1. H-terminated Si(110) except at the reaction site, reaction Si2H6(g) → SiH3* + SiH3* (dissociative adsorption) at two top atoms that surface each other across a trough (bare Si and bare Si), 1.25 nm² surface cell: RPBE//r2SCAN+rVV10 (remark: not checked against measurements) precursor-state adsorption energy before reaction (negative = bound) 0.20 eV, reaction energy relative to the separated reactants -1.58 eV
2. low-cristobalite SiO2(101) with 4.9 single silanol groups per square nanometre, reaction O-ZrCl3* + H2O → O-ZrCl2(OH)* + HCl (co-reactant's ligand exchange; following O-H* + ZrCl4 → O-ZrCl3* + HCl; the grafted Zr is bonded to one O and one OH of the surface), 1.63 nm² surface cell: rev-vdW-DF2//r2SCAN+rVV10 (remark: not checked against measurements) precursor-state adsorption energy before reaction (negative = bound) -0.90 eV, reaction energy with both reactants and products at infinite separation 0.24 eV, reaction energy from separated reactants to adsorbed products, before desorption 0.02 eV, desorption energy of the gaseous product 0.22 eV